DFT results

crystal & space group & method & electron m* (∥ b) [m0] & conduction-band effective mass at 7° from the c axis [m0] \\
\hline
CsAg(SeO$_4$)$_2$ & C2/m & DFT (r2SCAN) & 0.89 & 47 \\